Calculated properties

crystal  space group  method  result
orthorhombic Yb-Pt-In compound YbPtIn₂  Cmcm, No. 63  DFT (r2SCAN)  5s-projected electron count per In site in the occupied bands 1.0; EF-referenced center of mass of the occupied In 5s partial DOS -6.08 eV; 5p-projected electron count per In site in the occupied bands 2.1; EF-referenced center of mass of the occupied In 5p partial DOS -3.12 eV
Ca6N2Te3  I4/mmm  r2SCAN+rVV10  2p-projected electron count per N site in the occupied bands 4.9; centroid of the occupied N 2p PDOS (E_VBM = 0) -0.76 eV; 5s-projected electron count per Te site in the occupied bands 1.8; centroid of the occupied Te 5s PDOS (E_VBM = 0) -11.02 eV; 5p-projected electron count per Te site in the occupied bands 5.3; centroid of the occupied Te 5p PDOS (E_VBM = 0) -2.66 eV
monoclinic Ag-Zn-Ga compound Ag₄ZnGa₅  C2/m, No. 12  DFT (r2SCAN)  4d-projected electron count per Ag site in the occupied bands 9.8; EF-referenced center of mass of the occupied Ag 4d partial DOS -5.26 eV; 3d-projected electron count per Zn site in the occupied bands 10; EF-referenced center of mass of the occupied Zn 3d partial DOS -7.87 eV; 4s-projected electron count per Ga site in the occupied bands 1.2; EF-referenced center of mass of the occupied Ga 4s partial DOS -6.37 eV
orthorhombic CuGeF₅  Immm, No. 71  DFT (r2SCAN)  2p-projected electron count per F site in the occupied bands 5.4; centroid of the occupied F 2p PDOS (E_VBM = 0) -7.02 eV
cubic Fe-Ru-Ir-Ga compound FeRuIrGa  F-43m, No. 216  DFT (r2SCAN)  4s-projected electron count per Ga site in the occupied bands 1.2; EF-referenced center of mass of the occupied Ga 4s partial DOS -7.61 eV; 4p-projected electron count per Ga site in the occupied bands 2.4; EF-referenced center of mass of the occupied Ga 4p partial DOS -4.15 eV
tetragonal Rh-Pt-In compound RhPt₉In₂  P4/mmm, No. 123  DFT (r2SCAN)  5p-projected electron count per In site in the occupied bands 2.1; EF-referenced center of mass of the occupied In 5p partial DOS -4.87 eV
tetragonal La₂MgN₂I₂  I4/mmm, No. 139  r2SCAN+rVV10  5p-projected electron count per I site in the occupied bands 5.3; centroid of the occupied I 5p PDOS (E_VBM = 0) -3.73 eV
orthorhombic Ca₂GaGe (calcium gallium germanide)  Amm2, No. 38  DFT (r2SCAN)  4p-projected electron count per Ge site in the occupied bands 3.7; EF-referenced center of mass of the occupied Ge 4p partial DOS -1.92 eV
monoclinic Li₄FePo₃O₁₂  P2, No. 3  DFT (r2SCAN)  3d-projected electron count per Fe site in the occupied bands 5.7; centroid of the occupied Fe 3d PDOS (E_VBM = 0) -4.17 eV; 6p-projected electron count per Po site in the occupied bands 1.4; centroid of the occupied Po 6p PDOS (E_VBM = 0) -5.39 eV; 2p-projected electron count per O site in the occupied bands 5.0; centroid of the occupied O 2p PDOS (E_VBM = 0) -2.86 eV
monoclinic P₂Se  P2₁/m, No. 11  r2SCAN+rVV10  3p-projected electron count per P site in the occupied bands 3.2; 4p-projected electron count per Se site in the occupied bands 4.2; centroid of the occupied Se 4p PDOS (E_VBM = 0) -3.82 eV
Ca2Ir3ZnGa4  P-4m2  DFT (r2SCAN)  4p-projected electron count per Ga site in the occupied bands 2.4; EF-referenced center of mass of the occupied Ga 4p partial DOS -3.42 eV
FeRh2Cu  Fm-3m  DFT (r2SCAN)  3d-projected electron count per Fe site in the occupied bands 6.4; EF-referenced center of mass of the occupied Fe 3d partial DOS -3.59 eV; 4d-projected electron count per Rh site in the occupied bands 8.4; EF-referenced center of mass of the occupied Rh 4d partial DOS -2.54 eV; 3d-projected electron count per Cu site in the occupied bands 9.7; EF-referenced center of mass of the occupied Cu 3d partial DOS -2.43 eV
NaPd5As2  Immm  DFT (r2SCAN)  4d-projected electron count per Pd site in the occupied bands 9.2; EF-referenced center of mass of the occupied Pd 4d partial DOS -3.06 eV; 4s-projected electron count per As site in the occupied bands 1.6; EF-referenced center of mass of the occupied As 4s partial DOS -11.97 eV; 4p-projected electron count per As site in the occupied bands 3.5; EF-referenced center of mass of the occupied As 4p partial DOS -4.56 eV
monoclinic Cs₆SI₂Cl₂  C2/m, No. 12  r2SCAN+rVV10  3p-projected electron count per Cl site in the occupied bands 5.8; centroid of the occupied Cl 3p PDOS (E_VBM = 0) -2.99 eV
tetragonal LiGdUF₈ (lithium gadolinium uranium fluoride)  I-4, No. 82  r2SCAN+U  5d-projected electron count per Gd site in the occupied bands 0.9; centroid of the occupied Gd 5d PDOS (E_VBM = 0) -5.25 eV; 4f-projected electron count per Gd site in the occupied bands 7.1; centroid of the occupied Gd 4f PDOS (E_VBM = 0) -3.55 eV; 6d-projected electron count per U site in the occupied bands 1.1; centroid of the occupied U 6d PDOS (E_VBM = 0) -5.60 eV
CaCoIn5  P4/mmm  DFT (r2SCAN)  3d-projected electron count per Co site in the occupied bands 8.0; EF-referenced center of mass of the occupied Co 3d partial DOS -1.55 eV; 5s-projected electron count per In site in the occupied bands 1.2; EF-referenced center of mass of the occupied In 5s partial DOS -5.48 eV; 5p-projected electron count per In site in the occupied bands 2.2; EF-referenced center of mass of the occupied In 5p partial DOS -3.06 eV
monoclinic NBBF  C2, No. 5  DFT (r2SCAN)  2p-projected electron count per B site in the occupied bands 1.1; centroid of the occupied B 2p PDOS (E_VBM = 0) -4.02 eV; 2p-projected electron count per O site in the occupied bands 5.0; centroid of the occupied O 2p PDOS (E_VBM = 0) -2.61 eV; 2p-projected electron count per F site in the occupied bands 5.7; centroid of the occupied F 2p PDOS (E_VBM = 0) -1.94 eV
tetragonal Ti-Ni-Bi compound Ti₄NiBi₂  I4/mcm, No. 140  DFT (r2SCAN)  3d-projected electron count per Ti site in the occupied bands 2.9; EF-referenced center of mass of the occupied Ti 3d partial DOS -1.59 eV; 3d-projected electron count per Ni site in the occupied bands 8.7; EF-referenced center of mass of the occupied Ni 3d partial DOS -2.86 eV; 6s-projected electron count per Bi site in the occupied bands 1.7; EF-referenced center of mass of the occupied Bi 6s partial DOS -11.39 eV
orthorhombic Y-Cu-Ga compound Y₂Cu₃Ga  Fmmm, No. 69  DFT (r2SCAN)  4p-projected electron count per Ga site in the occupied bands 2.8; EF-referenced center of mass of the occupied Ga 4p partial DOS -2.14 eV
bromosodalite (Na₄Al₃Si₃O₁₂Br)  -  DFT (r2SCAN)  4p-projected electron count per Br site in the occupied bands 5.7; centroid of the occupied Br 4p PDOS (E_VBM = 0) -0.05 eV
BaCa11  P6/mmm  DFT (r2SCAN)  5p-projected electron count per Ba site in the occupied bands 6.0; EF-referenced center of mass of the occupied Ba 5p partial DOS -14.51 eV
C10H24Br6Ga2P2  P-1  r2SCAN+rVV10  4s-projected electron count per Ga site in the occupied bands 1.0; centroid of the occupied Ga 4s PDOS (E_VBM = 0) -6.65 eV; 4p-projected electron count per Ga site in the occupied bands 1.7; 2p-projected electron count per C site in the occupied bands 3.4; 3p-projected electron count per P site in the occupied bands 2.9; 1s-projected electron count per H site in the occupied bands 0.7
hexagonal Ho₅Sb₃ (holmium antimonide)  P6₃/mcm, No. 193  r2SCAN+rVV10  5d-projected electron count per Ho site in the occupied bands 2.3; EF-referenced center of mass of the occupied Ho 5d partial DOS -2.09 eV; 5s-projected electron count per Sb site in the occupied bands 1.4; EF-referenced center of mass of the occupied Sb 5s partial DOS -10.07 eV; 5p-projected electron count per Sb site in the occupied bands 3.7; EF-referenced center of mass of the occupied Sb 5p partial DOS -3.33 eV
orthorhombic ZrPdP (zirconium palladium phosphide)  Pnma, No. 62  DFT (r2SCAN)  4d-projected electron count per Zr site in the occupied bands 3.2; EF-referenced center of mass of the occupied Zr 4d partial DOS -3.04 eV; 4d-projected electron count per Pd site in the occupied bands 9.1; EF-referenced center of mass of the occupied Pd 4d partial DOS -4.31 eV; 3p-projected electron count per P site in the occupied bands 3.8; EF-referenced center of mass of the occupied P 3p partial DOS -4.94 eV
Cu5Si  P-62m  DFT (r2SCAN)  3d-projected electron count per Cu site in the occupied bands 9.8; EF-referenced center of mass of the occupied Cu 3d partial DOS -3.48 eV; 3p-projected electron count per Si site in the occupied bands 3.5; EF-referenced center of mass of the occupied Si 3p partial DOS -4.65 eV
Li2MgIr  P-43m  DFT (r2SCAN)  5d-projected electron count per Ir site in the occupied bands 8.8; EF-referenced center of mass of the occupied Ir 5d partial DOS -1.53 eV
rhombohedral Ba-Mg-Zn compound Ba₂Mg₂Zn₁₅  R-3m, No. 166  DFT (r2SCAN)  5p-projected electron count per Ba site in the occupied bands 6.0; EF-referenced center of mass of the occupied Ba 5p partial DOS -13.24 eV; 3d-projected electron count per Zn site in the occupied bands 10; EF-referenced center of mass of the occupied Zn 3d partial DOS -7.49 eV
C15H12N4O2  P-1  r2SCAN+rVV10  2p-projected electron count per C site in the occupied bands 2.7; centroid of the occupied C 2p PDOS (E_VBM = 0) -5.28 eV; 1s-projected electron count per H site in the occupied bands 0.7; centroid of the occupied H 1s PDOS (E_VBM = 0) -5.82 eV; 2p-projected electron count per O site in the occupied bands 4.4; centroid of the occupied O 2p PDOS (E_VBM = 0) -3.62 eV
Rb2CuPS4  Fddd  r2SCAN+rVV10  4p-projected electron count per Rb site in the occupied bands 6.0; centroid of the occupied Rb 4p PDOS (E_VBM = 0) -11.57 eV; 3d-projected electron count per Cu site in the occupied bands 9.8; centroid of the occupied Cu 3d PDOS (E_VBM = 0) -1.51 eV; 3p-projected electron count per P site in the occupied bands 2.8; 3p-projected electron count per S site in the occupied bands 4.8
trigonal Cs₂IrAgH₆ (cesium iridium silver hydride)  P-3m1, No. 164  DFT (r2SCAN)  1s-projected electron count per H site in the occupied bands 1.3; centroid of the occupied H 1s PDOS (E_VBM = 0) -2.76 eV
rhombohedral Tl₃Pu₃HfTe₈ (thallium plutonium hafnium telluride)  R-3m, No. 166  r2SCAN+rVV10  5d-projected electron count per Hf site in the occupied bands 2.7; 5s-projected electron count per Te site in the occupied bands 1.6; centroid of the occupied Te 5s PDOS (E_VBM = 0) -10.60 eV; 5p-projected electron count per Te site in the occupied bands 4.4; centroid of the occupied Te 5p PDOS (E_VBM = 0) -2.12 eV
rock-salt mercury telluride  -  r2SCAN+rVV10  5d-projected electron count per Hg site in the occupied bands 9.9; EF-referenced center of mass of the occupied Hg 5d partial DOS -7.04 eV; 5s-projected electron count per Te site in the occupied bands 2.0; EF-referenced center of mass of the occupied Te 5s partial DOS -11.27 eV; 5p-projected electron count per Te site in the occupied bands 4.7; EF-referenced center of mass of the occupied Te 5p partial DOS -2.58 eV